freestanding (-111)-oriented monoclinic ZrO2 (P21/c) thin film with a thickness of 5 cation layers, at +3% biaxial strain, bare; r²SCAN+rVV10 (remark: not checked against measurements); average bond length of 2-fold coordinated surface O: 1.99 Å; mean QTAIM charge of surface O with 2 nearest-neighbour cations: -1.21 e; average bond length of 3-fold coordinated surface O: 2.20 Å; mean QTAIM charge of surface O with 3 nearest-neighbour cations: -1.34 e; average bond length of 4-fold coordinated surface O: 2.24 Å; mean QTAIM charge of surface O with 4 nearest-neighbour cations: -1.36 e
a free-standing (100) film of 12 cation layers cut from anatase (I41/amd) TiO2, bare; r²SCAN+rVV10 (remark: not checked against measurements); average M–O_2c bond length at the higher-vacuum-level surface: 1.83 Å; mean atoms-in-molecules (AIM) charge per O atom bonded to 2 cations at the face whose vacuum level lies higher: -1.03 e; average M–O_3c bond length at the higher-vacuum-level surface: 2.00 Å; mean atoms-in-molecules (AIM) charge per O atom bonded to 3 cations at the face whose vacuum level lies higher: -1.25 e
slab model of the antipolar orthorhombic Pbca Hf0.5Zr0.5O2 (211) surface (free-standing, 5 cation layers), indexed on a 10.0 × 5.2 × 5.1 Å cell, Hf and Zr in alternate planes, bare; r²SCAN+rVV10 (remark: not checked against measurements); mean cation–O bond length for 2-coordinate O on the lower-vacuum-level side: 1.99 Å; mean net Bader charge of O with 2 nearest-neighbor cations at the face with the lower E_vac: -1.26 e; mean cation–O bond length for 3-coordinate O on the lower-vacuum-level side: 2.16 Å; mean net Bader charge of O with 3 nearest-neighbor cations at the face with the lower E_vac: -1.34 e; mean cation–O bond length for 4-coordinate O on the lower-vacuum-level side: 2.18 Å; mean net Bader charge of O with 4 nearest-neighbor cations at the face with the lower E_vac: -1.34 e
a free-standing (101) film of 8 cation layers cut from polar orthorhombic (Pca21) HfO2, polar axis c, with 1 H2O taken up on each face and 1 × (H⁺ taken off on the positive face and H⁺ added on the negative face) per 36 Å² cell; r²SCAN+rVV10 (remark: not checked against measurements); average bond length of 2-fold coordinated O at the positive polar surface: 2.02 Å; ⟨q_Bader⟩ of O_2c at the positive polar surface: -1.28 e; average bond length of 3-fold coordinated O at the positive polar surface: 2.16 Å; ⟨q_Bader⟩ of O_3c at the positive polar surface: -1.32 e; mean length of the bonds from OH to its 2 coordinating metal ions at the positive polar termination: 2.20 Å; mean Bader charge on OH bonded to 2 cations at the positive polar face: -0.69 e
unsupported (11-20) slab of corundum-type α-Ga2O3 (space group R-3c) containing 2 cation layers, indexed on a 5.0 × 5.0 × 13.4 Å cell, bare; r²SCAN+rVV10 (remark: not checked against measurements; it may have no barrier to the lower form; only metastable); average bond length of 2-fold coordinated surface O: 1.81 Å; mean QTAIM charge of surface O with 2 nearest-neighbour cations: -1.23 e; average bond length of 3-fold coordinated surface O: 1.93 Å; mean QTAIM charge of surface O with 3 nearest-neighbour cations: -1.25 e; average bond length of 4-fold coordinated surface O: 2.03 Å; mean QTAIM charge of surface O with 4 nearest-neighbour cations: -1.30 e
unsupported 2-cation-layer slab model of the rutile (P42/mnm) GeO2 (100) surface, bare; r²SCAN+rVV10 (remark: not checked against measurements; the film left that phase as it relaxed, and what it became depends on the search); average bond length of 2-fold coordinated surface O: 1.76 Å; mean QTAIM charge of surface O with 2 nearest-neighbour cations: -1.23 e